{"formula": "MgAl2SiN4", "sg": "Pc", "case": "(010) surface", "xc": "DFT-r2SCAN", "adsorption energy of the undissociated CH4 molecule with the r²SCAN meta-GGA [eV]": -0.22}
{"formula": "Y-Be compound YBe2", "sg": "#227", "xc": "DFT-r2SCAN", "volumetric mass density [g/cm³]": 3.89, "energy relative to competing phases [meV atom⁻¹]": 220, "E_coh [eV atom⁻¹]": 3.83, "N(E_F) [per eV per atom]": 0.35}
{"formula": "RbCuSiS3", "sg": "#15", "xc": "r²SCAN+rVV10", "compression modulus [GPa]": 41}
{"formula": "BaMg4Te5", "sg": "P213", "xc": "r²SCAN+rVV10", "volume [A^3/atom]": 35}
{"formula": "CsLa2AgTe4 (cesium lanthanum silver telluride)", "sg": "#14", "xc": "r²SCAN+rVV10", "volumetric mass density [g/cm³]": 5.61, "energy relative to competing phases [meV atom⁻¹]": 36, "E_coh [eV atom⁻¹]": 4.25}
{"formula": "Ta3S2 (tantalum sulfide)", "sg": "#39", "xc": "r²SCAN+rVV10", "formation energy per atom [eV atom⁻¹]": -0.9}
{"formula": "ZnBeS2 (zinc beryllium sulfide)", "sg": "#122", "case": "(102) surface", "xc": "DFT-r2SCAN", "ionization energy [eV]": 6.6}
{"formula": "ScInSe3", "sg": "R3m", "xc": "r²SCAN+rVV10", "magnetic moment per atom [μB per atom]": 0.0}
{"formula": "MnPt", "sg": "Pnma", "case": "(010) surface", "xc": "DFT-r2SCAN", "surface energy [J/m^2]": 1.6}
{"formula": "boron nitride (BN)", "sg": "#194", "measured": "band gap 5.97 eV (h-BN, approximate)", "xc": "HSE06+D3", "theoretical E_gap [eV]": 4.9}
{"formula": "Fe-Co-Al compound Fe3Co4Al", "sg": "#166", "xc": "DFT-r2SCAN", "shear modulus μ [GPa]": 122, "E [GPa]": 307}
{"formula": "Ni9Al6Si10", "sg": "Imm2", "xc": "DFT-PBEsol", "formation energy per atom [eV atom⁻¹]": -0.5}